Calculated properties

We ran LAK on r2SCAN geometries on an In atom (neighbours O at 2.08, 2.11, 2.17, 2.17, 2.29 and 2.59 Å; nearest metal In at 3.18 Å; 5.01 Å from the defect) at an O vacancy (charge +1; the missing O was bonded to 4 In; nearest metals In at 2.2 Å, In at 2.3 Å, In at 2.5 Å, In at 2.5 Å and Ga at 3.5 Å) in InGaZnO4 in a low-density amorphous state at 5.53 g/cm³ (remark: a learned potential made the glass; this form is never the stable one in HSE06) and found that its spin-up minus spin-down s-electron count in the atomic PAW sphere is 0.003 electrons, its np↑ − np↓ within the atomic PAW sphere is 0.001 electrons and its d-projected spin population within the atomic PAW sphere is 0.001 electrons.